Computed values

According to HSE06 on r2SCAN+rVV10 geometries, ZnO (wurtzite), Cd content 25% of cation sites ((0001) film under -3% biaxial strain, one quasirandom Zn<sub>36</sub>Cd<sub>12</sub>O<sub>48</sub> supercell, lowest of the unconstrained polarization-reversal paths found, 48 f.u. reversed) (remark: not checked against measurements) has an energy barrier for polarization reversal of 59.7 meV per formula unit.
According to PBEsol, polar orthorhombic (Pca21) HfO2 with uncompensated vacancies on 3.12% of the O sites ((111) film at 0% biaxial strain, Hf32O62 cell, uniform polarization reversal with oxygen crossing the cation planes, through Pbcm) (remark: not checked against measurements) has an energy barrier for polarization reversal of 153.1 meV per formula unit, a relative energy of the reversed state (initial state = 0, dopants not redistributed) of 0.0 meV per formula unit and a ½ΔP on switching, c-axis component of 66.4 μC/cm².
According to LDA, polar o-ZrO<sub>2</sub> co-doped with cation-site Al (3.12%) and anion-site H (1.56%) (fully relaxed, one Zr<sub>31</sub>AlO<sub>63</sub>H SQS, uniform switching through the tetragonal P4_2/nmc structure) (remark: not checked against measurements) has an energy barrier for polarization reversal of 37.0 meV per formula unit, a relative energy of the reversed state (initial state = 0, dopants not redistributed) of 14.6 meV per formula unit and a ½ΔP on switching, c-axis component of 54.3 μC/cm².
At the r2SCAN level, polar Pca2₁ ZrO<sub>2</sub> containing La on 6.25% of cation sites together with compensating O-site vacancies on 1.56% of O sites ((111) layer under equibiaxial strain of 0%, one Zr<sub>30</sub>La<sub>2</sub>O<sub>63</sub> special quasi-random cell, domain-wall-free switching with interchange of spacer and polar sublayers) (remark: not checked against measurements) shows an energy barrier for polarization reversal of 34.2 meV per formula unit, a relative energy of the reversed state (initial state = 0, dopants not redistributed) of 24.9 meV per formula unit and a ½ΔP on switching, c-axis component of 42.7 μC/cm².
According to r2SCAN+rVV10, polar orthorhombic (Pca21) HfO2 with Sr on 6.25% of the cation sites and compensating vacancies on 3.12% of the O sites ((001) film at -2% biaxial strain, one quasi-random Hf30Sr2O62 cell, lowest unconstrained path found for polarization reversal in 32 formula units) (remark: not checked against measurements; the path passes a structure below both polar states) has an energy barrier for polarization reversal of 13.0 meV per formula unit.
According to HSE06 on r2SCAN+rVV10 geometries, Ca-Zr co-doped wurtzite AlN with 8.33% Ca and 8.33% Zr on the cation sites ((0001) film under +1% biaxial strain, one quasirandom Al<sub>40</sub>Ca<sub>4</sub>Zr<sub>4</sub>N<sub>48</sub> supercell, lowest of the unconstrained polarization-reversal paths found, 48 f.u. reversed) (remark: not checked against measurements) has an energy barrier for polarization reversal of 64.3 meV per formula unit.
At the r2SCAN level, polar Pca2₁ Hf<sub>0.5</sub>Zr<sub>0.5</sub>O<sub>2</sub> containing Sr on 3.12% of cation sites together with compensating O-site vacancies on 1.56% of O sites ((111) layer under equibiaxial strain of +1%, one Zr<sub>16</sub>Hf<sub>15</sub>SrO<sub>63</sub> special quasi-random cell, domain-wall-free switching with interchange of spacer and polar sublayers) (remark: not checked against measurements) shows an energy barrier for polarization reversal of 52.2 meV per formula unit, a relative energy of the reversed state (initial state = 0, dopants not redistributed) of 14.6 meV per formula unit and a ½ΔP on switching, c-axis component of 45.3 μC/cm².
According to PBEsol, polar o-Hf<sub>0.5</sub>Zr<sub>0.5</sub>O<sub>2</sub> co-doped on the cation sublattice with Sr (3.12%) and Ta (6.25%) (stress-free boundary conditions, one quasirandom Zr<sub>15</sub>Hf<sub>14</sub>Ta<sub>2</sub>SrO<sub>64</sub> simulation cell, whole-cell polarization switching that swaps polar and spacer layers) (remark: not checked against measurements) has an energy barrier for polarization reversal of 53.5 meV per formula unit, a relative energy of the reversed state (initial state = 0, dopants not redistributed) of 0.5 meV per formula unit and a ½ΔP on switching, c-axis component of 54.3 μC/cm².
According to HSE06 on r2SCAN+rVV10 geometries, polar orthorhombic (Pca21) Hf0.75Zr0.25O2 with Ge on 6.25% of the cation sites (stress-free, one quasi-random Hf23Zr7Ge2O64 cell, lowest unconstrained path found for polarization reversal in 32 formula units) (remark: not checked against measurements) has an energy barrier for polarization reversal of 24.6 meV per formula unit.
According to HSE06 on r2SCAN+rVV10 geometries, polar o-ZrO<sub>2</sub> co-doped with cation-site Sc (3.12%) and anion-site H (1.56%) (zero stress, single Zr<sub>31</sub>ScO<sub>63</sub>H SQS, lowest-energy unconstrained switching path found, 32 f.u. reversed) (remark: not checked against measurements; its saddle is one of uniform reversal) has an energy barrier for polarization reversal of 39.8 meV per formula unit.
At the HSE06 on r2SCAN+rVV10 geometries level, AlN:As (wurtzite, 2.08% of anion sites substituted) (σ = 0, Al<sub>48</sub>N<sub>47</sub>As cell, uniform +P → layered hexagonal → −P switching) (remark: not checked against measurements) shows an energy barrier for polarization reversal of 248.8 meV per formula unit.
According to HSE06 on r2SCAN+rVV10 geometries, polar o-HfO<sub>2</sub> co-doped with cation-site Sc (3.12%) and anion-site H (1.56%) (zero stress, single Hf<sub>31</sub>ScO<sub>63</sub>H SQS, lowest-energy unconstrained switching path found, 32 f.u. reversed) (remark: not checked against measurements) has an energy barrier for polarization reversal of 69.3 meV per formula unit.